- triclinic Li4Cr2TcO7 (#1): r2SCAN+rVV10 formation enthalpy -2.26 eV/atom
- rhombohedral TlLuTe2 (#166): DFT (PBE) formation enthalpy -0.99 eV/atom